DFT results

Pt1 S2 Sn1 Te2 (P1̄); OFR2; reflectance at 589 nm: 49.03 %; refractive index at 589 nm: 3.951; extinction coefficient at 589 nm: 2.549; refractive index at 193 nm: 1.354; extinction coefficient at 193 nm: 2.062
YLu2AlN (P4/mmm); DFT-PBEsol; reflectance at 589 nm: 56.87 %; refractive index at 589 nm: 4.200; extinction coefficient at 589 nm: 3.451; refractive index at 193 nm: 1.230; extinction coefficient at 193 nm: 1.633
Hf1 N2 Ti1 (I4₁/amd), neutral V_Hf center, 32-atom cell; DFT-r2SCAN; reflectance at 589 nm: 53.60 %; refractive index at 589 nm: 0.723; refractive index at 193 nm: 2.257; extinction coefficient at 193 nm: 1.645
O6 Ru2 Sr1 (P3̄1m), Al_O center, 16.7% Al; HLE17; reflectance at 589 nm: 27.35 %; refractive index at 589 nm: 1.536; extinction coefficient at 589 nm: 1.423; refractive index at 193 nm: 1.610; extinction coefficient at 193 nm: 1.024
Al3GaSe2S2Te2 (P1); DFT-PBEsol; reflectance at 589 nm: 26.45 %; refractive index at 589 nm: 3.116; extinction coefficient at 589 nm: 0.079; refractive index at 193 nm: 1.927; extinction coefficient at 193 nm: 2.113
galena (lead sulfide) (Fm3̄m), Bi_Pb center, 1 in 16; MS1; reflectance at 589 nm: 45.63 %; refractive index at 589 nm: 4.915; extinction coefficient at 589 nm: 1.084; refractive index at 193 nm: 0.848; extinction coefficient at 193 nm: 1.608
Ag1 Ba2 Cu1 F12 Ni2 (C2); DFT-PBEsol; reflectance at 589 nm: 6.076 %; refractive index at 589 nm: 1.654; extinction coefficient at 589 nm: 0.027; refractive index at 193 nm: 1.641; extinction coefficient at 193 nm: 0.360
Ca1 Cu1 O4 Pt1 (Imma), Sb_Cu center, 1 in 4; DFT-PBEsol (remark: doubtful: the moment doesn't fit the electron count, so bands are partly filled on this k-mesh); reflectance at 589 nm: 21.53 %; refractive index at 589 nm: 2.648; extinction coefficient at 589 nm: 0.436; refractive index at 193 nm: 1.985; extinction coefficient at 193 nm: 1.835